We ran MACE-MPA-0 (machine-learned potential) on orthorhombic TaV₃Co₂ (Fmm2) and found that its S-wave velocity of the polycrystalline material is 2.007 km/s and its Debye temperature from elastic constants is 284.7 K.
When orthorhombic MgZrSc₅Sn (Amm2) is calculated with HSE06, the N(E) within ~0.4 eV of EF is 0.996 states/eV per atom and the formation energy referenced to the P6̄m2 phases of MgZr₆Sn and MgSc₆Sn is 14.15 meV/atom.